{"formula": "Co2NiSc4Zn", "sg": "R-3m, #166", "xc": "HSE06", "computed band gap Eg [eV]": 0.00}